DFT results

| compound | theory | remark | volumetric mass density [g cm⁻³] |
|---|---|---|---|
| Si0.84Sr0.16OxNy glass (N/(N+O) = 0.73) | r2SCAN+rVV10 | a learned potential made the glass | 3.14 |